r²SCAN run on Zr5BN4 in R-3m finished: crystal density = 6.91 g/cm³, energy above the convex hull of competing phases = 73 meV/atom, cohesive energy per atom = 7.05 eV/atom, total DOS at the Fermi energy = 0.29 per eV per atom
r²SCAN run on Rb3Sn4 in I-43m finished: cell volume per atom = 50.6 A^3/atom
r²SCAN run on Li3V5O8 in R-3m finished: largest local moment = 1.80 Bohr magnetons, saturation magnetization = 0.13 T, lowest energy among non-FM spin configurations, referenced to FM = -205 meV per magnetic atom
r2SCAN+rVV10 run on SnGeO4 in P-421m, (101) surface finished: semilocal ionization energy = 7.72 eV, electron affinity Eea calculated with a semilocal XC functional = 5.82 eV